compound & space group & case & method & free path beyond which half of the heat is carried at 300 K by the Boltzmann equation in a learned potential [nm] \\
\hline
NaLiS & P4/nmm & temperature: 300 & Boltzmann equation in PET-MAD (on a structure that the potential relaxed and DFT didn't) & 8.6 \\
YCuS2 & P3m1 & temperature: 300 & Boltzmann equation in PET-OMAD (on a structure that the potential relaxed and DFT didn't) & 48.9 \\